Within PET-MAD-S 1.6 (machine-learned potential), Zr2Al (P-62m) is found to have a lowest optical phonon frequency at Γ (imaginary shown as negative) of 106.9 cm⁻¹.